Computed values

Task: estimate the SCAN result for Al2 Co3 Ga1 (I4/mmm, no. 139) (I4/mmm atomic arrangement with 56% mixed pairs).
Answer: calculated band gap 0.00 eV